Simulation summary

ordered Hf0.75Zr0.25S2 (R-3m) by r2SCAN+rVV10 => mean on site force constant (Hf) 187 N/m, mean on site force constant (Zr) 179 N/m, mean on site force constant (S) 136 N/m
AsS2 (C2) by r2SCAN+rVV10 => mean on site force constant (As) 166 N/m, mean on site force constant (S) 138 N/m
Cr2AuSe4 (Fd-3m) by r²SCAN => mean on site force constant (Au) 73 N/m, mean on site force constant (Cr) 143 N/m, mean on site force constant (Se) 127 N/m
Cu2Ga2TeS3 (C2) by r²SCAN => mean on site force constant (Cu) 62 N/m, mean on site force constant (Ga) 156 N/m, mean on site force constant (Te) 160 N/m, mean on site force constant (S) 149 N/m
ordered Mg0.5Zn0.5SiAs2 (I-4) by r²SCAN => mean on site force constant (Mg) 109 N/m, mean on site force constant (Zn) 91 N/m, mean on site force constant (Si) 207 N/m, mean on site force constant (As) 172 N/m
CsMn2V2O7Cl (Pma2) by r2SCAN+U => mean on site force constant (Cs) 19 N/m, mean on site force constant (Mn) 125 N/m, mean on site force constant (V) 786 N/m, mean on site force constant (O) 238 N/m, mean on site force constant (Cl) 51 N/m
Al2CaO4 (P6_3) by r²SCAN => mean on site force constant (Ca) 119 N/m, mean on site force constant (Al) 471 N/m, mean on site force constant (O) 276 N/m
double perovskite IrCeSr2O6 by r²SCAN => mean on site force constant (Sr) 87 N/m, mean on site force constant (Ce) 294 N/m, mean on site force constant (Ir) 588 N/m, mean on site force constant (O) 150 N/m
Y2Si2O7 (Pnma) by r²SCAN => mean on site force constant (Y) 219 N/m, mean on site force constant (Si) 752 N/m, mean on site force constant (O) 302 N/m
PrTlTe2 (R-3m) by r2SCAN+rVV10 => mean on site force constant (Tl) 25 N/m, mean on site force constant (Pr) 90 N/m, mean on site force constant (Te) 66 N/m
AgAsTeO6 (P-31c) by r²SCAN => mean on site force constant (Ag) 43 N/m, mean on site force constant (As) 538 N/m, mean on site force constant (Te) 727 N/m, mean on site force constant (O) 252 N/m
NbOBr3 (P-42_1m) by r2SCAN+rVV10 => mean on site force constant (Nb) 367 N/m, mean on site force constant (O) 226 N/m, mean on site force constant (Br) 87 N/m
Sc2Te5O13 (P-1) by r2SCAN+rVV10 => mean on site force constant (Sc) 215 N/m, mean on site force constant (Te) 432 N/m, mean on site force constant (O) 204 N/m
Sr3Te2Se (P-3m1) by r2SCAN+rVV10 => mean on site force constant (Sr) 68 N/m, mean on site force constant (Te) 72 N/m, mean on site force constant (Se) 63 N/m
Ge2S5 (P-1) by r2SCAN+rVV10 => mean on site force constant (Ge) 260 N/m, mean on site force constant (S) 156 N/m
dolomite-type MnSnB2O6 by r2SCAN+U => mean on site force constant (Mn) 126 N/m, mean on site force constant (Sn) 426 N/m, mean on site force constant (B) 620 N/m, mean on site force constant (O) 341 N/m
In3CuP2S2 (P-4m2) by r²SCAN => mean on site force constant (Cu) 44 N/m, mean on site force constant (In) 145 N/m, mean on site force constant (P) 173 N/m, mean on site force constant (S) 128 N/m
C8H4CuN4NiS4 (P4_2/mmc) by r2SCAN+rVV10 => mean on site force constant (Cu) 178 N/m, mean on site force constant (Ni) 262 N/m, mean on site force constant (C) 726 N/m, mean on site force constant (N) 607 N/m, mean on site force constant (H) 234 N/m, mean on site force constant (S) 244 N/m
Ti2CsCl7 (P2/c) by r2SCAN+U+rVV10 => mean on site force constant (Cs) 25 N/m, mean on site force constant (Ti) 186 N/m, mean on site force constant (Cl) 82 N/m
RuBi2Ba3O9 (P-1) by r²SCAN => mean on site force constant (Ba) 81 N/m, mean on site force constant (Bi) 255 N/m, mean on site force constant (Ru) 455 N/m, mean on site force constant (O) 117 N/m
Rh3InSr2O8 (R3m) by r²SCAN => mean on site force constant (Sr) 124 N/m, mean on site force constant (In) 266 N/m, mean on site force constant (Rh) 466 N/m, mean on site force constant (O) 201 N/m
CoB (Pnma) by r²SCAN => mean on site force constant (Co) 254 N/m, mean on site force constant (B) 223 N/m
C6H14N4 (C2/c) by r2SCAN+rVV10 => mean on site force constant (C) 855 N/m, mean on site force constant (H) 224 N/m, mean on site force constant (N) 657 N/m
Ca5MgSe6 (C2/m) by r2SCAN+rVV10 => mean on site force constant (Ca) 85 N/m, mean on site force constant (Mg) 42 N/m, mean on site force constant (Se) 88 N/m